DFT results

According to HSE06 (relaxed in HSE06), F occupying the oxygen site in a-InGaZnO4 cooled from the melt at 3 K/ps (at an O site originally bonded to Zn at 2.02 Å, In at 2.07 Å, Zn at 2.10 Å, In at 2.12 Å) (remark: a learned potential made the glass; not checked against measurements; one site in one model; the ion has left its site, so it's more like an interstitial near a neutral vacancy) has an Ec − ε(+/−) of -0.68 eV.